Compound, Symmetry, Method, Result
La3Sn, "Pm-3n, #223", r2SCAN, density 6.58 g/cm³; energy above competing phases 88 meV/atom; cohesive energy 4.22 eV/atom; states at Fermi level 0.79 per eV per atom
CuBi3, "P-1, #2", r2SCAN+rVV10, density 9.80 g/cm³; energy above competing phases 49 meV/atom; cohesive energy 2.89 eV/atom; states at Fermi level 0.17 per eV per atom
Si2Bi2Se, "P-1, #2", r2SCAN+rVV10, density 6.35 g/cm³; energy above competing phases 77 meV/atom; cohesive energy 3.57 eV/atom
Na2RhH2, "I4/mmm, #139", r2SCAN+rVV10, density 3.97 g/cm³; energy above competing phases 159 meV/atom; cohesive energy 2.67 eV/atom; states at Fermi level 0.20 per eV per atom